DFT results

alpha-Al2O3 (R-3c), Ga on Al's site next to interstitial Cu, charge 0, spin 1/2, about C3 symmetry, nucleus: Cu with 1 Ga at 2.10 Å, 6 O at 2.12 to 2.17 Å and 1 Al at 2.28 Å, part of the defect, 2.1 Å from the atom with the most spin
functional: DD-PBE0 on HSE06 geometries
remark: not checked against measurements; this charge is never the stable one
copper-63 quadrupolar coupling constant: -6.84 MHz

α-quartz SiO2 (P3221), Hf on Si's site next to interstitial Cu, charge 0, spin 1/2, about C1 symmetry, nucleus: Cu with 2 O at 2.14 to 2.17 Å and 1 Hf at 2.61 Å, part of the defect and with the most spin
functional: PBEsol on HSE06 geometries
remark: not checked against measurements; this charge is never the stable one
copper-63 quadrupolar coupling constant: 9.66 MHz

zincite (zinc(II) oxide), substitutional S impurity at the O site adjacent to a substitutional Cu impurity at the Zn site (S(O)–Cu(Zn)), charge +1, spin 1, about Cs symmetry, nucleus: Cu with 3 O at 1.88 to 1.90 Å and 1 S at 2.24 Å, part of the defect and with the most spin
functional: DD-PBE0 on HSE06 geometries
remark: not checked against measurements
copper-63 quadrupolar coupling constant: -28.4 MHz